DFT results

NiLaSb (space group P6_3/mmc, no. 194), Bi_{Sb}, 1 in 8 / DFT (r2SCAN) / lattice constant a: 4.413 Å / lattice constant c: 8.531 Å / mean distance from the doped site to its 3 nearest neighbours: 2.617 Å / change in volume per atom: 0.655 %
HfTiTe3 (space group P21/m) / DFT (r2SCAN) / mean distance from Hf to its 6 nearest neighbours: 2.905 Å
NaO2Cl (001) (space group C2/c, no. 15), 11.4 Å film / HISS / electron affinity: 1.18 eV
Ga2NP (110) (space group Pmc2_1, no. 26), 12.1 Å film / r2SCAN+D3(BJ)-ATM / surface energy: 0.89 J/m²
In4SbTe3 (100) (space group I4/mmm, no. 139), 9.2 Å film / SOGGA (remark: doubtful: it includes the strain energy of another functional's geometry) / surface energy: 0.35 J/m²
ZrNb2N3 (space group P-6m2), neutral N vacancy (site 2 of 3), 48-atom cell / DFT (PBEsol) / density of states within about 0.4 eV of the Fermi level: 0.364 states/eV per atom
Hf2NbVN4 (space group P3m1), C substituting for N (next to 3 Nb and 3 V), 1 in 16 / PBEsol+DMFT / largest lasting moment of a d shell in the paramagnet: 0.319 μB / largest instantaneous moment of a d shell: 1.765 μB
AlGaBN3 (space group Cc, no. 9), neutral B_{Al}, 36-atom cell / hybrid DFT (HSE06) / theoretical widest gap near the Fermi level: 5.094 eV / theoretical gap between filled and empty levels: 5.094 eV
TaFe (space group Pm-3m), (110) surface, 6.4 Å film / DFT-LDA / net moment: 0.03 μB per atom
Co4NiAl3 (space group R3m), (11-20) surface, 6.5 Å film / DFT (PBEsol) / work function: 4.31 eV
Cs2GeI4 (100) (space group I4/mmm, no. 139), 14.5 Å film / hybrid DFT (HSE06) / theoretical smallest direct gap: 1.586 eV
BaPdGe3 (space group I4mm), (100) surface, 4.5 Å film / hybrid DFT (HSE06) / work function: 3.65 eV
Nb2Ta2Se3S3 (space group Pm, no. 6) / DFT-LDA (remark: doubtful: it includes the strain energy of another functional's geometry) / energy of mixing from Nb4Se3S3 and Ta4Se3S3 in the Pm structure: -1.821 meV/atom
AgAuCaSr, (110) film, about 8 Å thick, with Zn for the outermost Ag / PBEsol+D3(BJ) / work function: 2.82 eV
NaIrPb2O6 (space group R3) / DFT (r2SCAN) / density of states within about 0.4 eV of the Fermi level: 0.382 states/eV per atom
Zn2MgSrF8 (010) (space group Cmmm, no. 65), 10.6 Å film / hybrid DFT (HSE06) / mean distance to the nearest neighbour: 2.018 Å / distance between the film's outermost nuclei: 9.560 Å / shortest distance between two atoms: 1.890 Å
SnGeTe2 (space group C2), neutral Sn vacancy (site 1 of 3), 36-atom cell, from the pure elements / DFT (r2SCAN) (remark: doubtful) / defect formation energy: 0.58 eV
Cu3CsS2 (space group P-3m1, no. 164) / r2SCAN0 / theoretical widest gap near the Fermi level: 3.562 eV / theoretical gap between filled and empty levels: 3.562 eV
AlZnAu2La (100) (space group I-4m2, no. 119), 6.3 Å film / DFT (PBEsol) / surface energy: 1.25 J/m²
AlAgCo2 (space group P-6m2, no. 187) / DFT (PBEsol) / elastic constant C12: 131.6 GPa / elastic constant C13: 67.31 GPa / elastic constant C33: 259.4 GPa / elastic constant C44: 54.94 GPa / largest spin moment on one atom: 0.993 μB / Poisson's ratio (Hill average): 0.309
Pt5Ta (010) (space group C2/m, no. 12), 7.8 Å film / r2SCAN+SOC / density of states within about 0.2 eV of the Fermi level: 0.704 states/eV per atom
MgGa2GeN4 (space group I-42m), (100) surface, 9.2 Å film / HSE12 / theoretical band gap: 1.23 eV
RuTi2 (110) (space group Cmcm, no. 63), 8.9 Å film / PET-OMAD-S (machine-learned potential) / surface energy: 2.48 J/m²
NiPdLaSb2 (100) (space group P4/nmm, no. 129), 4.6 Å film / r2SCAN+rVV10 / surface energy: 0.97 J/m²
NbTaN (space group Cm, no. 8) / rev-vdW-DF2 / density of states within about 0.4 eV of the Fermi level: 0.407 states/eV per atom
CaCl2 (space group P42/mnm), (101) surface, 3.5 Å film / hybrid DFT (HSE06) / ionization potential: 7.55 eV
ordered Mg0.25Hg0.75Te (space group Pmn2_1, no. 31), neutral V_{Te} (site 1 of 3), 32-atom cell, from the pure elements / hybrid DFT (HSE06) / defect formation energy: 1.74 eV
NbOBr2, In substituting for Nb in a sheet, 1 in 8 / DFT (PBEsol) / ionization potential: 5.54 eV
TlLaI, Sc_{La} in a sheet, 1 in 8 / DFT (r2SCAN) / electron affinity: 3.62 eV
CaSn2Br6 (space group C2/m), Ag substituting for Sn, 1 in 6 / rVV10 / lattice constant a: 14.43 Å / lattice constant b: 4.253 Å / lattice constant c: 9.675 Å / mean distance from the doped site to its 6 nearest neighbours: 2.942 Å / change in volume per atom: -3.511 %
ZnAg2Ni10Sb3 (space group Pmm2, no. 25), close pair / hybrid DFT (HSE06) / density of states within about 0.4 eV of the Fermi level: 0.449 states/eV per atom
Ni2HfSi2 (space group I4/mmm, no. 139), Ge_{Ni}, 1 in 10 / r2SCAN+rVV10 / substitution energy: 2.42 eV